Task: estimate the HSEsol result for NbPt [Pm-3m, #221].
Answer: calculated E<sub>g</sub> 0.00 eV
Experimentally, NbPt (phase not stated) has a band gap of 0 eV (a metal, no gap).

Task: estimate the GFN1-xTB (tight binding) result for TaPd8 [I4/mmm].
Answer: G<sub>H</sub> 46.11 GPa, aggregate Young's modulus Y (VRH) 126.5 GPa, c<sub>11</sub> 237.9 GPa, c<sub>12</sub> 116.7 GPa, c<sub>13</sub> 143.6 GPa and c<sub>33</sub> 201.0 GPa

Task: estimate the PBEsol+DMFT result for Cu<sub>6</sub>MnO<sub>8</sub> [Fm-3m, #225].
Answer: largest persistent d-electron local moment in the paramagnet 2.956 μB and highest instantaneous on-site magnetic moment of the d electrons 3.136 μB

Task: estimate the r2SCAN result for Co<sub>7</sub>Ni<sub>2</sub>Rh [P3m1, #156].
Answer: net magnetic moment μ 1.47 μ_B/atom

Task: estimate the PET-OMat-S (machine-learned potential) result for V<sub>3</sub>W<sub>2</sub> [C2/m, #12].
Answer: atomic volume 14.5 Å³ per atom

Q: What does PET-OMat-S+D3(BJ) (machine-learned potential) give for TiSn2S5Se [Cm]?
A: The minimum optical phonon frequency ω<sub>min</sub> at the Γ point (imaginary modes negative) is -42.67 cm^-1.

Task: estimate the WC result for CMoNZr [R3m, #160].
Answer: D(E) averaged from about 0.2 eV below to about 0.2 eV above E<sub>F</sub> 0.384 states/eV per atom and ⟨v<sub>F</sub>⟩ 4.890 10⁵ m/s

Q: What does r2SCAN give for CrN<sub>5</sub>Ti<sub>2</sub>Zr<sub>2</sub> [Cm, #8] (magnetic ordering: 120° spiral)?
A: The net magnetic moment μ is 0.00 μ_B/atom.